DD-PBE0 gives GaGeO3 (P-31m) (-1.2% uniaxial strain along [11-20]) a calculated VBM–CBM gap of 4.9 eV.
vdW-DF3-opt1 gives Nb6GaBi (Pm-3) a volume of 18 A^3/atom.